Crystal & Space group & Case & Theory & Calculated band gap [eV] & lab value \\
\hline
Pb8S2Se3Te3 & Pmm2 & -1% uniaxial strain along [001] & DFT (PBE) & 0.53 & - \\
lanthanum copper oxysulfide (LaCuOS) & #129 & - & hybrid DFT (HSE06) & 2.90 & band gap 3.1 eV (ZrCuSiAs type) \\
CdHgZn$_{2}$S$_{4}$ & #8 & -2.4% (010) biaxial strain & PBE0@PBE & 2.62 & - \\
RbCaBr2I & Pmma & +2.4% uniaxial strain along [001] & DFT-LDA & 3.03 & - \\